First-principles data

When the gas-phase dissociative electron attachment e⁻ + Ir(acac)(CO)2 → Ir(CO)2 + acac⁻ (acac: acetylacetonato) is calculated with B2GP-PLYP-D3(BJ)//ωB97X-D3(BJ) (remark: not checked against measurements), the thermochemical threshold energy at 0 K is 1.97 eV. We ran ωB97M-V//ωB97X-D3(BJ) on the gas-phase dissociative electron attachment e⁻ + SnH3Ph → SnH2Ph⁻ + H (remark: not checked against measurements) and found that its thermochemical threshold energy at 0 K is 1.19 eV. We ran ωB97M-V//ωB97X-D3(BJ) on the gas-phase ion-pair formation e⁻ + BMe(NEt2) → BMe⁺ + NEt2⁻ + e⁻ (remark: not checked against measurements) and found that its thermochemical threshold energy at 0 K is 12.10 eV. We ran PBE0-D3(BJ)//ωB97X-D3(BJ) on the gas-phase dissociative ionization e⁻ + MoO2Cl(NEtMe) → MoO2Cl + NEtMe⁺ (rearranged) + 2 e⁻ (remark: not checked against measurements) and found that its thermochemical threshold energy at 0 K is 8.88 eV. We ran r²SCAN-D4//ωB97X-D3(BJ) on the gas-phase dissociative ionization e⁻ + CF2BrI → CF2I⁺ + Br + 2 e⁻ and found that its thermochemical threshold energy at 0 K is 10.75 eV. We ran ωB97M-V//ωB97X-D3(BJ) on the gas-phase ion-pair formation e⁻ + MoF5(OH) → MoF5⁺ + OH⁻ + e⁻ (remark: not checked against measurements) and found that its thermochemical threshold energy at 0 K is 11.17 eV. We ran PBE0-D3(BJ)//ωB97X-D3(BJ) on the gas-phase dissociative ionization e⁻ + TaClBr → TaCl⁺ + Br + 2 e⁻ (remark: not checked against measurements; a ground state's spin is unsure) and found that its thermochemical threshold energy at 0 K is 11.89 eV. We ran r²SCAN-D4//ωB97X-D3(BJ) on the gas-phase dissociative ionization e⁻ + BMe2(iPr) → BMe2 + iPr⁺ + 2 e⁻ (remark: not checked against measurements) and found that its thermochemical threshold energy at 0 K is 11.10 eV. We ran ωB97M-V//ωB97X-D3(BJ) on the gas-phase dissociative ionization e⁻ + Sb(CF3)3 → Sb(CF3)2⁺ (rearranged) + CF3 + 2 e⁻ (remark: not checked against measurements) and found that its thermochemical threshold energy at 0 K is 10.96 eV. We ran r²SCAN-D4//ωB97X-D3(BJ) on the formation of Br⁻ and neutral GaBr2(thf) by DEA to GaBr3(thf) in the gas phase (thf: tetrahydrofuran) (remark: not checked against measurements) and found that its thermochemical threshold energy at 0 K is 0.48 eV. When the gas-phase dissociative ionization e⁻ + CH2OH → HOCH⁺ + H + 2 e⁻ (parent molecule: hydroxymethyl radical) is calculated with CCSD(T)//ωB97X-D3(BJ) (remark: not checked against measurements), the thermochemical threshold energy at 0 K is 12.34 eV. We ran B2GP-PLYP-D3(BJ)//ωB97X-D3(BJ) on the gas-phase ion-pair formation e⁻ + GeCl3(OEt) → GeCl3⁻ + OEt⁺ (rearranged) + e⁻ (remark: not checked against measurements) and found that its thermochemical threshold energy at 0 K is 6.21 eV. When the gas-phase dissociative electron attachment e⁻ + SnCl2(NMe2) → SnCl2⁻ + NMe2 is calculated with ωB97M-V//ωB97X-D3(BJ) (remark: not checked against measurements), the thermochemical threshold energy at 0 K is -0.57 eV. When Fe(CO)2⁺ formation from gas-phase FeF(CO)2 (e⁻ + FeF(CO)2 → Fe(CO)2⁺ + F + 2e⁻) is calculated with r²SCAN-D4//ωB97X-D3(BJ) (remark: not checked against measurements; a ground state's spin is unsure), the thermochemical threshold energy at 0 K is 11.90 eV. When the gas-phase dissociative ionization e⁻ + Zr(OEt)2 → Zr(OEt) + OEt⁺ (rearranged) + 2 e⁻ is calculated with B2GP-PLYP-D3(BJ)//ωB97X-D3(BJ) (remark: not checked against measurements; a ground state's spin is unsure; spin-contaminated), the thermochemical threshold energy at 0 K is 11.25 eV. When the gas-phase dissociative ionization e⁻ + AsOF3 → AsOF2⁺ + F + 2 e⁻ is calculated with ωB97M-V//ωB97X-D3(BJ) (remark: not checked against measurements), the thermochemical threshold energy at 0 K is 15.28 eV. When the gas-phase dissociative ionization e⁻ + GaMe2(OMe) → GaMe2⁺ + OCH3 + 2 e⁻ is calculated with ωB97M-V//ωB97X-D3(BJ) (remark: not checked against measurements), the thermochemical threshold energy at 0 K is 9.91 eV. We ran PBE0-D3(BJ)//ωB97X-D3(BJ) on gas-phase SiH3⁺ formation via e⁻ + Se(SiH3)2 → Se(SiH3) + SiH3⁺ + 2e⁻ (remark: not checked against measurements) and found that its thermochemical threshold energy at 0 K is 11.44 eV. When the gas-phase dissociative electron attachment e⁻ + SiMe3(NiPr2) → SiMe2(NiPr2) + CH3⁻ is calculated with r²SCAN-D4//ωB97X-D3(BJ) (remark: not checked against measurements), the thermochemical threshold energy at 0 K is 3.64 eV. We ran PBE0-D3(BJ)//ωB97X-D3(BJ) on the electron-impact fragmentation of CoCl(NH2) gas into the cation Co(NH2)⁺ and the atomic anion Cl⁻ (remark: not checked against measurements) and found that its thermochemical threshold energy at 0 K is 8.21 eV. When the Cl-loss channel forming HfF3⁻ in DEA to gaseous HfF3Cl is calculated with B2GP-PLYP-D3(BJ)//ωB97X-D3(BJ) (remark: not checked against measurements), the thermochemical threshold energy at 0 K is 4.07 eV. When the gas-phase dissociative ionization e⁻ + SiCl(NMe2)3 → Si(NMe2)3⁺ + Cl + 2 e⁻ is calculated with B2GP-PLYP-D3(BJ)//ωB97X-D3(BJ) (remark: not checked against measurements), the thermochemical threshold energy at 0 K is 9.86 eV. We ran B2GP-PLYP-D3(BJ)//ωB97X-D3(BJ) on the gas-phase ion-pair formation e⁻ + AlH2(iPr) → AlH(iPr)⁺ + H⁻ + e⁻ (remark: not checked against measurements) and found that its thermochemical threshold energy at 0 K is 9.36 eV. We ran B2GP-PLYP-D3(BJ)//ωB97X-D3(BJ) on the dissociative attachment process e + C2HF3 → H⁻ + C2F3 in the gas phase (parent molecule: trifluoroethylene) (remark: not checked against measurements) and found that its thermochemical threshold energy at 0 K is 4.47 eV. When the gas-phase dissociative electron attachment e⁻ + InMe2(OSiMe3) → InMe2 + OSiMe3⁻ is calculated with PBE0-D3(BJ)//ωB97X-D3(BJ) (remark: not checked against measurements), the thermochemical threshold energy at 0 K is 1.29 eV. When the fragmentation of an isolated LaO(OH) molecule into LaO⁻ and OH upon electron attachment is calculated with CCSD(T)//ωB97X-D3(BJ) (remark: not checked against measurements), the thermochemical threshold energy at 0 K is 3.63 eV. We ran r²SCAN-D4//ωB97X-D3(BJ) on the gas-phase dissociative electron attachment e⁻ + iPrCpH → C5H5 (SMILES [C]1=CC=CC1) + iPr⁻ (parent molecule: 1-isopropylcyclopentadiene) (remark: not checked against measurements) and found that its thermochemical threshold energy at 0 K is 4.47 eV. When the gas-phase ion-pair formation e⁻ + HfCl(OMe)3 → Hf(OMe)3⁺ + Cl⁻ + e⁻ is calculated with r²SCAN-D4//ωB97X-D3(BJ) (remark: not checked against measurements), the thermochemical threshold energy at 0 K is 7.80 eV. When the gas-phase dissociative electron attachment e⁻ + SeHPh → SeH⁻ + Ph is calculated with ωB97M-V//ωB97X-D3(BJ) (remark: not checked against measurements), the thermochemical threshold energy at 0 K is 1.06 eV. We ran ωB97M-V//ωB97X-D3(BJ) on the dissociative attachment process e + ZrCl2I → Cl⁻ + ZrClI in the gas phase (remark: not checked against measurements) and found that its thermochemical threshold energy at 0 K is 1.65 eV. When the gas-phase dissociative electron attachment e⁻ + WEtF5 → WEtF4 + F⁻ is calculated with B2GP-PLYP-D3(BJ)//ωB97X-D3(BJ) (remark: not checked against measurements), the thermochemical threshold energy at 0 K is 0.91 eV. When the gas-phase dissociative ionization e⁻ + MoCpMe2 → MoCpMe + CH3⁺ + 2 e⁻ is calculated with ωB97M-V//ωB97X-D3(BJ) (remark: not checked against measurements; a ground state's spin is unsure), the thermochemical threshold energy at 0 K is 12.10 eV.